Formula & Symmetry & Case & Theory & Remark & Result \\
\hline
gas-phase dissociation RhCp(N2)⁻ → Rh(N2)⁻ + Cp & - & - & ωB97M-V//ωB97X-D3(BJ) & not checked against measurements & ΔE_diss(0 K) 3.56 eV \\
AsGa & - & substitutional Pb on the Ga site & DFT-HSE06 & - & d_NN(Pb–As) at q = +1 2.63 Å; off-centre displacement of the Pb atom at charge +1 0.08 Å; d_NN(Pb–As) at q = 0 2.69 Å; off-centre displacement of the Pb atom at charge 0 0.05 Å \\
Al3Zr & I4/mmm & randomly placed interstitial O atoms, D0₂₃-type, 5.8 for every 100 host lattice sites & r²SCAN on PBEsol geometries & - & approximate Zr share of the projected DOS at the Fermi level 73 %; approximate Al share of the projected DOS at the Fermi level 24 %; approximate O share of the projected DOS at the Fermi level 3 % \\
HCOOH* dissociation to COOH* and H* on the Ru(0001) surface with 1.9 preadsorbed EtCp ligands per nm² & - & in-plane cell area 1.59 nm² & rev-vdW-DF2 & not checked against measurements & ΔE_r (each adsorbed species calculated separately) -0.81 eV \\
vapor-phase SiH2 insertion into a bond of SiCl(CH3)3 producing CH3SiH2SiCl(CH3)CH3 & - & - & transition-state theory with Eckart tunneling on CCSD(T)//ωB97X-D3(BJ) & the same calculation in ωB97M-V missed its lab check on rates; may be far slower at low pressure & log₁₀ of the second-order rate constant (cm³ molecule⁻¹ s⁻¹) in the infinite-pressure limit at 100 °C -20.3; log₁₀ of the second-order rate constant (cm³ molecule⁻¹ s⁻¹) in the infinite-pressure limit at 200 °C -19.1; log₁₀ of the second-order rate constant (cm³ molecule⁻¹ s⁻¹) in the infinite-pressure limit at 300 °C -18.2; log₁₀ of the second-order rate constant (cm³ molecule⁻¹ s⁻¹) in the infinite-pressure limit at 400 °C -17.5 \\
Al2Cu & I4/mcm & H trapped at a vacancy of Al & RPBE on rescaled r²SCAN geometries & not checked against measurements & log₁₀ c_v for 50% H trapping at 100 °C (c_v in vacancies per host atom) -2.9; log₁₀ c_v for 50% H trapping at 400 °C (c_v in vacancies per host atom) -1.6; log₁₀ c_v for 50% H trapping at 800 °C (c_v in vacancies per host atom) -1.0 \\
corundum (Al2O3) & - & substitutional Ir on the Al site, spin magnetic moments of 2 and 1 μB in charge states +2 and +1, respectively & DD-r²SCAN & such barriers missed their lab check, and real ones can be far lower & Marcus barrier for hole capture in charge state +1 0.17 eV \\
amorphous In-Zn oxide (In:Zn = 1:3) & - & O atom (bonded to 2 In and 2 Zn; 3.54 Å from the defect) at an O vacancy (charge 0; the missing O was bonded to 2 In and 2 Zn; nearest metals Zn at 1.6 Å, Zn at 1.8 Å, In at 1.9 Å, In at 2.8 Å and Zn at 2.9 Å) & LAK on r²SCAN geometries & such values missed their lab check; a learned potential made the glass & C_Q(¹⁷O) 1.48 MHz \\
amorphous Si3N4 with 4.3 NH2 and 4.3 NH per nm² & - & reaction N-H* + HfCl4 → N-HfCl3* + HCl at a full inhibitor layer of 1,2,4-triazole (bound by triazole + NH2* → C2H2N3* + NH3; 3.4 per nm²), less one molecule per cell,, 1.16 nm² cell, gas at 10 Pa & transition-state theory on ωB97M-V//r²SCAN+rVV10 & not checked against measurements; an unconfirmed saddle; its edge-sharing tetrahedra may be unusually reactive; one patch of a glass that a learned potential made; the slab has a lower form; with estimated vibrations & common logarithm of the net per-site reaction rate in s⁻¹ at 150 °C, competition from other reactions ignored -16.4; common logarithm of the net per-site reaction rate in s⁻¹ at 250 °C, competition from other reactions ignored -10.9; common logarithm of the net per-site reaction rate in s⁻¹ at 350 °C, competition from other reactions ignored -7.1 \\
bond cleavage in isolated Mg(O2CH)2⁻ giving Mg(O2CH)⁻ + O2CH & - & - & ωB97M-V//ωB97X-D3(BJ) & not checked against measurements; the ion is at best metastable & ΔE_diss(0 K) 4.55 eV \\
gaseous Cu(OAc)2 & - & name: bis(acetato)copper & ωB97M-V//ωB97X-D3(BJ) & - & Cu 3d weight in the excess-electron MO of the rearranged anion 63 %; O 2p weight in the excess-electron MO of the rearranged anion 18 %; Cu 4s weight in the excess-electron MO of the rearranged anion 16 %; r.m.s. radius of the captured electron's orbital in the anion after structural rearrangement 1.4 Å \\
amorphous Ga-Zn oxide (Ga:Zn = 5:1) & - & Ga atom (bonded to 4 O; 3.03 Å from the defect) at interstitial H (charge -1; as H on metal; nearest metals Ga at 1.6 Å, Ga at 2.4 Å, Ga at 2.9 Å, Ga at 3.0 Å and Zn at 3.1 Å) & DFT-r2SCAN & not checked against measurements; a learned potential made the glass; usually not the lowest form at this charge; without the cell's charged background, about 0.2 eV higher per unit of positive charge; with the core hole its sign may differ & Ga 1s binding energy shift in the initial-state approximation, relative to the Ga mean in the pristine film 0.18 eV; initial-state Ga 1s core-level binding energy shift relative to the same atom in the defect-free structure -0.12 eV \\